{"formula": "aqueous-phase ligand substitution [Co(H2O)6]²⁺ + CO3²⁻ → [Co(CO3)(H2O)4] + 2 H2O", "case": "ligand, in any protonation state: carbonate", "xc": "r2SCAN-D4/SMD//B3LYP-D4 with no outer waters", "remark": "the same calculation in ωB97M-V/SMD missed its lab check; the method's mean absolute error on like measurements is 8.8 log units", "log10 of the binding constant at 25 °C": 17.9}
{"formula": "clean NiSi(010) (Pnma setting, b the shortest axis)", "case": "Si atom (in SiH2; bonded to 2 H, and to 2 Ni of the surface; one of 2 alike) of reacted Si2H6 (split into H4Si2 (on Ni) and 2 × H (on Si)), coverage 0.89 per nm²", "xc": "r2SCAN ΔSCF on r2SCAN+rVV10 geometries", "remark": "not checked against measurements; the thin slab distorts; the surface is metastable, as it has a lower form; other products may be lower", "core-level Si 2p3/2 binding-energy shift (relative to Si bonded to 3 H and Si in gaseous Si2H6, after adding the adsorbate-free surface's work function) [eV]": -2.70, "initial-state part of the Si 2p3/2 shift (relative to Si bonded to 3 H and Si in gaseous Si2H6, after adding the adsorbate-free surface's work function) [eV]": 0.57, "final-state (screening) part of the Si 2p3/2 shift (relative to Si bonded to 3 H and Si in gaseous Si2H6, after adding the adsorbate-free surface's work function) [eV]": -3.27}
{"formula": "conversion of adsorbed WF6 and adsorbed boron into adsorbed WF5 and adsorbed BF on W(110)", "xc": "harmonic transition-state theory on RPBE//rev-vdW-DF2", "remark": "an adsorbed state has a lower form, perhaps behind a barrier; DFT didn't follow the whole path", "log10 of the forward rate constant in s⁻¹ (200 °C, per site at unit coverages)": 4.0, "log10 of the forward rate constant in s⁻¹ (300 °C, per site at unit coverages)": 5.4, "log10 of the forward rate constant in s⁻¹ (400 °C, per site at unit coverages)": 6.4}
{"formula": "OC(O)CC(O)CFO adsorbed on Cu(111)", "xc": "rev-vdW-DF2", "remark": "some starts fell apart, so it may be short-lived", "net Bader charge on the adsorbate [e]": -1.38, "work function change on adsorption (one adsorbate per 0.9 nm²) [eV]": 1.67, "highest harmonic wavenumber of the adsorbate [cm-1]": 1820}
{"formula": "low-density amorphous InGaZnO4 (4.75 g/cm³)", "case": "Zn atom (bonded to 4 O at 1.86 to 2.08 Å), defect-free, quenched sample 6", "xc": "DFT-r2SCAN", "remark": "such values missed their lab check; a learned potential made the glass", "quadrupole coupling C_Q of ⁶⁷Zn [MHz]": -23.8, "field-gradient asymmetry η": 0.47}
{"formula": "β-silicon nitride", "case": "C incorporated on the N sublattice adjacent to Ge incorporated on the Si sublattice, charge 0, spin 1/2, on the N site with 3 Si at a mean 1.73 Å, about Cs symmetry, nucleus: N with 2 Si at 1.72 Å and 1 Ge at 1.82 Å, 3.02 Å from the atom with the most spin, mean of 2 alike", "xc": "DD-PBE0 on HSE06 geometries", "isotropic ¹⁴N hyperfine coupling a [MHz]": 1.46, "axial ¹⁴N hyperfine coupling b (A∥ = a + 2b) [MHz]": 0.69, "quadrupole coupling eQVzz/h of ¹⁴N [MHz]": -2.74, "net spin on the atom (in its Voronoi cell) [electrons]": 0.010}
{"formula": "gas-phase reaction ZnH(OEt) → Zn + EtOH", "xc": "CCSD(T)//PBE0-D3(BJ)", "remark": "not checked against measurements", "reaction enthalpy at 298 K [kJ/mol]": 35.6}
{"formula": "MoSe2/WSe2/MoSe2 trilayer with AbA BcB CaC stacking (bottom to top)", "case": "sites lettered from the bottom, anions in capitals, strained to a common lattice", "xc": "optB86b-vdW", "remark": "not checked against measurements", "lattice constant [Å]": 3.293, "interlayer binding energy (per interface) [meV/Å²]": 24.79, "electrostatic potential step (vacuum above minus below) [mV]": -102.3, "out-of-plane 2D polarization (positive upward) [pC/m]": -0.906}
{"formula": "dissociative attachment process e + C2F3I → I + C2F3⁻ in the gas phase", "case": "parent molecule: trifluoroiodoethylene", "xc": "CCSD(T)//ωB97X-D3(BJ)", "remark": "not checked against measurements", "thermochemical threshold energy at 0 K [eV]": 0.48}
{"formula": "the aqueous cleavage of the Si-N bond of Si(NH2)F2-NH2 (a cluster model of silicon nitride) by OH⁻", "case": "3 further explicit waters, etchant at 1 mol/L, associative path", "xc": "LC-ωPBE-D3(BJ)/SMD//B3LYP-D4", "remark": "this method missed its lab check; the change with temperature is unreliable; ωB97M-V's Si-N barriers are far below those from measured etch rates", "log10 of the Eyring rate per bond in s⁻¹ (80 °C, 1 mol/L of etchant)": 4.2}
{"formula": "the gas-phase dissociation S(OH)(OEt) → S(OH) + OEt", "xc": "B2GP-PLYP-D3(BJ)//ωB97X-D3(BJ)", "remark": "not checked against measurements; a structure keeps a stray imaginary mode", "bond dissociation energy at 0 K [eV]": 2.68}
{"formula": "HfO2(-111) (monoclinic, hydroxylated, 2.3 terminal OH nm⁻² + 2.3 bridging OH nm⁻²)", "case": "surface Hf atom (bonded to 6 O, and to O of the adsorbate; 2.0 Å below the adsorbate-free surface's top heavy atom) beside reacted SiMe3(OMe) (split into C3H9Si (on O) and CH3O (on Hf)), coverage 0.76 per nm²", "xc": "r2SCAN on r2SCAN+rVV10 geometries", "remark": "other products may be lower", "Bader charge of Hf (ground state) [e]": 2.64, "Bader charge of Hf (with the core hole, counting its charge) [e]": 2.78}
{"formula": "clean Ge(001)-2×1", "case": "reaction PH3(g) → PH2* + H* (dissociative adsorption; PH2 goes to the Ge atom and H to the Sn atom) at the two atoms of one dimer (bare Ge and bare Sn), 2.56 nm² cell", "xc": "r2SCAN+rVV10", "length of the new P-Ge bond in the product [Å]": 2.34, "length of the new H-Sn bond in the product [Å]": 1.72}
{"formula": "the reaction CH2NH2* → CH2* + NH2* on Hf/N-terminated HfN(100)", "xc": "harmonic transition-state theory on RPBE//rev-vdW-DF2", "remark": "the program warned about an electronic state", "log10 of the forward rate constant in s⁻¹ (200 °C)": 4.8, "log10 of the forward rate constant in s⁻¹ (300 °C)": 6.5, "log10 of the forward rate constant in s⁻¹ (400 °C)": 7.7, "log10 of the backward rate constant in s⁻¹ (300 °C, per site at unit coverages)": 3.9}
{"formula": "α-ThSi2-type lanthanum disilicide", "xc": "RPBE", "remark": "not checked against measurements", "electron-phonon coupling constant λ": 0.570, "transport electron-phonon coupling constant λ_tr (along a)": 0.561, "transport electron-phonon coupling constant λ_tr (along c)": 0.540, "logarithmic average phonon energy ω_log [meV]": 18.6}
{"formula": "slab model of the tetragonal ZrO2 (101) surface (P42/nmc, free-standing, 5 cation layers)", "case": "indexed on a 3.6 × 3.6 × 5.2 Å cell, with 3 H2O taken up on each face per 45 Å² cell", "xc": "one-shot HSE06 on r2SCAN+rVV10 orbitals and geometries", "remark": "not checked against measurements; sensitive to the arrangement of H; the k-mesh can miss a band edge", "electron affinity (from the bulk band edge, mean of both faces) [eV]": 1.42}